GaAl3O6 [#8] (+1.6% uniaxial strain parallel to [001]) was studied in PW91, where its volume equals 10.1 Å³ per atom.